First-principles data

Task: estimate the DFT-r2SCAN result for BaNiPdAs₂ (I4̄m2).
Answer: cell volume per atom 21.4 A^3/atom